Computed values

ordered Zr0.25Ti0.75N in R-3m, +0.8% biaxial strain parallel to (0001) by MACE-MPA-0 (machine-learned potential) -> energy relative to the unstrained cell 1.807 meV/atom, mean in-plane stress, positive in tension 3.503 GPa